First-principles data

DFT-r2SCAN gives a (110)-oriented surface of rocksalt HfC (outermost layer a half-occupied layer of HfC, subsurface HfC) a direction-averaged surface stress (tensile positive) of 1.0 N/m.
DFT-r2SCAN gives MgTi2P3O12 (R-3c) a hull distance of 9 meV atom⁻¹, a cohesive energy E_c of 5.88 eV per atom and a density of 3.08 g cm⁻³.
r2SCAN with HSE06 band edges predicts that interstitial O in CaSeO4 (I41/a) has a number of unpaired electrons per defect of charge +2 of 2, a number of unpaired electrons per defect of charge +1 of 1, a number of unpaired electrons per defect of charge 0 of 0.00 and a number of unpaired electrons per defect of charge -2 of 0.00.
DFT-HSE06 predicts that a (110)-oriented surface of Zn2P2S6 (C2/m) (outermost layer S, subsurface Zn, S, S and P, from the bulk band edges) has an electron affinity χ of 3.34 eV.
r2SCAN+U+rVV10 gives ordered MnI0.5Br1.5 (P-3m1) an energy per unit area required to peel a layer from the bulk of 12.2 meV Å⁻², a layer exfoliation energy (ΔE_exf) of 54 meV atom⁻¹ and an ionization potential of the 2D sheet of 6.45 eV.
DFT-r2SCAN gives the (001) surface of alpha-MgPd3 (I4/mmm) (ending in MgPd over 2 Pd and, on the other side, ending in 2 Pd over MgPd) a mean E_surf of 1.60 J m⁻² and a mean direction-averaged surface stress (tensile positive) of 2.0 N/m.
DFT-r2SCAN predicts that a (311)-oriented surface of rocksalt AgCl (Fm-3m) (outermost layer a half-occupied layer of Cl, subsurface Ag, from the bulk band edges) has an electron affinity χ of 4.52 eV. In experiments on AgCl (Fm-3m), the electron affinity is 3 eV.
DFT-r2SCAN gives a (001)-oriented surface of Ni2Fe3 (Immm) (outermost layer Fe, subsurface Ni, Fe and Ni) a direction-averaged surface stress (tensile positive) of -1.7 N/m.
r2SCAN+U predicts that a (001)-oriented surface of VTiO4 (C2/m) (outermost layer O, subsurface O and Ti, from the bulk band edges) has a valence band maximum below the vacuum level of 5.84 eV.
r2SCAN+rVV10 predicts that a (111)-oriented surface of C9H9ClCuN5 (P-1) (outermost layer H, subsurface CHCl) has an occupied surface-state energy relative to the VBM of 0.19 eV and a direction-averaged surface stress (tensile positive) of 0.1 N/m.
r2SCAN with HSE06 band edges predicts that S on P's site in MgP2 (P43212) (site 8b at 0.02 0.02 0.63) has a number of unpaired electrons per defect of charge +1 of 0.00, a number of unpaired electrons per defect of charge 0 of 1 and a number of unpaired electrons per defect of charge -1 of 0.00.
DFT-HSE06 predicts that a (001)-oriented surface of tetragonal Ru2Ge3 (outermost layer a half-occupied layer of Ru, subsurface 2 Ge, from the bulk band edges) has an electron affinity χ of 3.13 eV.
DD-RSH-CAM predicts that a vacancy on the S sublattice (VS) in LaKS2 (R-3m) (remark: further charges may be stable) has a charge-state transition level (2+/+) referenced to the VBM of 2.67 eV, a charge-state transition level (2+/+) under the CBM of 1.55 eV, a charge-state transition level (+/0) referenced to the VBM of 3.72 eV and a charge-state transition level (+/0) under the CBM of 0.50 eV.
r2SCAN+rVV10 gives a neutral vacancy on the Tm sublattice (VTm) in Tm3PmNd4Se8 (R-3m) (in the thulium-rich limit) a defect formation enthalpy ΔH_f of 1.09 eV.
r2SCAN with HSE06 band edges predicts that Pb incorporated on the Bi sublattice (PbBi) in alpha-Ti4Bi2O11 (under the most favorable growth conditions for the defect) (remark: further charges may be stable) has a formation energy with the Fermi level at midgap of 0.29 eV.
r2SCAN+rVV10 gives the (101) surface of Ag2GaAlSe4 (I-4) (ending in Ag over Se, Ag, Se and Ga and, on the other side, ending in Se over Al) a mean E_surf of 0.54 J m⁻² and a mean direction-averaged surface stress (tensile positive) of 0.1 N/m.